Simulation summary

Formula & Case & Functional & Remark & Result \\
\hline
InN(0001) with co-adsorbed H on surrounding sites & reaction SiH2Cl2(g) + NH2* → NH(SiH2Cl)* + HCl(g) (exchange with a surface group; the two bonds swap partners) at a surface In atom, 0.75 ML H coverage, H on an adjacent In, 1.30 nm² surface cell & rev-vdW-DF2//r2SCAN+rVV10 & not checked against measurements; a higher saddle may lie on the way; the saddle may be that of another motion; the surface rearranged as it relaxed & activation energy from an intermediate 1.86 eV; transition state energy with respect to the isolated reactants -0.01 eV; reverse barrier height with respect to an intermediate 1.82 eV; ΔE‡_overall, largest rise from any state to a subsequent one, desorption step included 1.96 eV \\
hydrogen-terminated silicon (110) with one Si-H bond per top-layer atom & etch step H2O2(g) → H2O (near the surface, with no covalent bond to it) + O (on the site's own Si and its neighbour Si), with the surface's Si-Si parted (the first reaction of H2O2 near the Si-Si back bond of (*Si)(*SiH)2SiF), in-plane cell area of 1.25 nm² & RPBE//r2SCAN+rVV10 & r2SCAN+rVV10 missed its lab check on barriers; a structure isn't fully relaxed; another bond may react more easily & activation energy from the adsorbed state 0.63 eV; barrier height relative to the separated reactants 0.72 eV; energy barrier for the reverse reaction 4.91 eV; overall reaction barrier, taken as the greatest climb from any state to one after it 0.72 eV \\
α-cristobalite SiO2(101) with 4.9 single silanols per nm² & reaction O-SiMe2Cl* + O3 → O-SiMeCl(OOOMe)* (oxidant's insertion; following O-H* + SiMe2Cl2 → O-SiMe2Cl* + HCl; the grafted Si is bonded to one O of the surface), 1.63 nm² cell & rev-vdW-DF2//r2SCAN+rVV10 & not checked against measurements; one determinant describes ozone poorly & activation energy from the adsorbed state 0.89 eV; transition state energy with respect to the isolated reactants 0.82 eV; activation energy for the back reaction 3.37 eV; effective energy barrier (largest climb from any state to any later state on the path) 0.89 eV \\
clean GaN(0001) with N adatoms, strained by −3.0% in its plane & reaction 2 N (adatoms) → N2(g) (desorption of a group V dimer) at two adatoms in neighbouring hollows (bare N and bare N), not counting the cost of moving one adatom there from the 2×2 pattern, 0.99 nm² cell & RPBE//r2SCAN+rVV10 & not checked against measurements; a spin crossing wasn't calculated; its electronic state is in doubt; the forward barrier counts from a state in which a bond has already changed & activation energy from an intermediate 2.94 eV \\